DFT results

Crystal & Symmetry & Case & Functional & Result \\
\hline
Ti2Rh & I4/mmm & Nb substituting for Ti, 5.56% Nb & r²SCAN & lattice constant a 3.054 Å; lattice constant c 9.835 Å; mean distance from the doped site to its 14 nearest neighbours 2.906 Å; change in volume per atom 0.540 % \\
TiMn3 & P3m1 & - & GGA-PBEsol & lattice constant a 4.645 Å; lattice constant c 7.647 Å \\
Ti$_{3}$ZnN (titanium zinc nitride) & Cmcm & - & r²SCAN & lattice constant a 3.063 Å; lattice constant b 10.64 Å; lattice constant c 8.290 Å \\
Ca-Cu-Cd compound Ca$_{5}$Cu$_{2}$Cd & Fmmm & Al incorporated on the Cd sublattice (AlCd), 1 out of 4 & GGA-PBEsol & lattice constant a 11.01 Å; lattice constant b 11.02 Å; lattice constant c 14.47 Å; mean distance from the doped site to its 10 nearest neighbours 3.343 Å; change in volume per atom -0.416 % \\
Co$_{3}$Ni$_{2}$O$_{8}$ (cobalt nickel oxide) & C2/m & - & r²SCAN & lattice constant a 9.060 Å; lattice constant b 5.561 Å; lattice constant c 4.785 Å \\
HgZn$_{5}$S$_{6}$ (mercury zinc sulfide) & P3m1 & P incorporated on the S sublattice (PS) (site 5 of 6), 1 out of 24 & r²SCAN & lattice constant a 3.851 Å; lattice constant c 19.20 Å; mean distance from the doped site to its 4 nearest neighbours 2.313 Å; change in volume per atom 0.028 % \\
tetragonal FeSi$_{2}$ & - & Sb incorporated on the Fe sublattice (SbFe), 1 out of 8 & r²SCAN & lattice constant a 2.797 Å; lattice constant c 5.122 Å; mean distance from the doped site to its 8 nearest neighbours 2.687 Å; change in volume per atom 9.238 % \\
Sc$_{2}$Ag$_{2}$C (scandium silver carbide) & R$\bar{3}$m & - & r²SCAN & lattice constant a 3.290 Å; lattice constant c 27.69 Å; density 6.097 g/cm³; mean distance to the nearest neighbour 2.496 Å; shortest distance between two atoms 2.264 Å \\